Simulation summary

r²SCAN+rVV10 predicts that RbIr4In6 (P-6m2) has a modulus of rigidity (G) of 36 GPa and an elastic modulus (E) of 98 GPa.
r2SCAN gives CaZnN (calcium zinc nitride) (P4/nmm, No. 129) a mass per unit volume of 4.23 g/cm³, an E_coh of 3.38 eV/atom and a density of states at the Fermi level of 0.416 per eV per atom.
r2SCAN gives NaBa4Lu2ScH6O6 (P4nc) a ΔH_f of -2.14 eV/atom.
HSE06 gives ScGa(BO3)2 (R-3, No. 148) a computed E_gap of 6.51 eV.
r²SCAN+rVV10 gives Sr4Mg2Sb2S3 (P-3m1, No. 164) a ΔH_f of -1.74 eV/atom.
r2SCAN gives Ni8Cu3Ga4Sn2Ge2 (Pm, No. 6) a net spin moment of 0.00 μB/atom.
HSE06 predicts that Be5Se3F10 (R-3, No. 148) has a computed smallest direct gap of 3.59 eV, a computed band gap in the presence of spin-orbit coupling of 3.48 eV, a mass per unit volume of 2.78 g/cm³ and an energy relative to competing phases of 23 meV atom⁻¹.
In the lab, SiSe2 (phase not stated) shows a band gap of 2.4 eV. DD-RSH-CAM with spin-orbit coupling gives SiSe2 (I-42d, No. 122) a computed E_gap of 3.62 eV.
r²SCAN+rVV10 gives the (102) surface of α′-P4Se3 (Pnma) a surface formation energy of 0.14 J m⁻².
r²SCAN+rVV10 gives Ti2Co2Sb2H (P-42m, No. 111) (treated as non-magnetic) a volume of 14.5 Å^3/atom.
r2SCAN gives NbSe2S2 (C2/m) a computed E_gap of 0.75 eV.
r2SCAN gives CsIr3O6 (cesium iridium oxide) (P63/m, No. 176) (remark: the magnetic order is undecided) a maximum local magnetic moment of 0.11 μ_B, a saturation magnetization of 0.04 T, a magnitude of the spin polarization at the Fermi level of 34 % and an energy advantage of parallel spin alignment over the best alternative arrangement of 0.0 meV per magnetic atom.
r2SCAN gives Ti9Zn8N6 (titanium zinc nitride) (P-3, No. 147) (treated as non-magnetic) a ΔH_f of -1.07 eV/atom.
r2SCAN predicts that Y2ThSiON4 (Fmm2, No. 42) has a ΔH_f of -2.07 eV/atom.
r2SCAN gives UReB4 (Cmmm) a mass per unit volume of 12.55 g/cm³, an energy relative to competing phases of -10 meV atom⁻¹ and a density of states at the Fermi level of 0.33 per eV per atom.
r2SCAN predicts that HoCo2Si2 (holmium cobalt silicide) (I4/mmm, No. 139) has a ΔH_f of -0.77 eV/atom.
r2SCAN predicts that GdCuO2 (gadolinium copper oxide) (R-3m, No. 166) has a maximum local magnetic moment of 6.86 μ_B, a saturation magnetization of 0.00 T and an energy advantage of parallel spin alignment over the best alternative arrangement of -4 meV per magnetic atom.
r2SCAN predicts that Sc3Ta2InB8Sb (P3m1, No. 156) has a mass per unit volume of 7.44 g/cm³, an E_coh of 6.29 eV/atom and a density of states at the Fermi level of 0.297 per eV per atom.
r²SCAN+D4 gives V13O31 (vanadium oxide) (P-6, No. 174) a bulk modulus of 47 GPa.
HSE06 predicts that Sr2RuH6 (strontium ruthenium hydride) (Fm-3m, No. 225) has a computed smallest direct gap of 3.69 eV and a computed band gap in the presence of spin-orbit coupling of 3.55 eV.
r²SCAN+rVV10 predicts that V2W8Mo2O35 (vanadium tungsten molybdenum oxide) (P-1, No. 2) has a mass per unit volume of 6.04 g/cm³, an energy relative to competing phases of 22 meV atom⁻¹ and an E_coh of 6.31 eV/atom.
r²SCAN+rVV10 gives the (10-17) surface plane of YZnAsS (R3m, No. 160) (remark: may be polar) a surface formation energy of 1.02 J m⁻².
r2SCAN predicts that Sc27GeN24 (P4mm, No. 99) has a mass per unit volume of 4.25 g/cm³, an energy relative to competing phases of 48 meV atom⁻¹, an E_coh of 6.39 eV/atom and a density of states at the Fermi level of 0.17 per eV per atom.
HSE06 predicts that Be2SnSiAs4 (C2, No. 5) has a computed smallest direct gap of 1.65 eV and a computed band gap in the presence of spin-orbit coupling of 1.45 eV.
r2SCAN gives Ti3TeS4 (R-3m, No. 166) a ΔH_f of -1.44 eV/atom.
HSE06 gives RuBe2H6 (ruthenium beryllium hydride) (C2/m, No. 12) a computed E_gap of 3.10 eV.
r²SCAN+U predicts that ZnV7O17 (zinc vanadium oxide) (C2/m, No. 12) has a mass per unit volume of 3.18 g/cm³ and an energy relative to competing phases of 20 meV atom⁻¹.
r²SCAN+U gives a neutral missing Fe atom (v(Fe)) in MgFeO2 (magnesium iron oxide) (P21/c, No. 14) a change in net magnetic moment per vacancy of 6 μ_B.
r²SCAN+rVV10 gives InGa3Se5 (indium gallium selenide) (I212121, No. 24) a bulk modulus of 36 GPa.
r2SCAN gives the (012) surface plane of Cu7S4 (copper sulfide) (P1, No. 1) (remark: perhaps lowered by a distortion) a surface formation energy of 0.31 J m⁻².
r²SCAN+U gives Ca4Ni11FeO16 (P-1) a modulus of rigidity (G) of 95 GPa and an elastic modulus (E) of 241 GPa.
r2SCAN gives CsYSc4Zr2N8 (R-3m, No. 166) a ΔH_f of -1.84 eV/atom.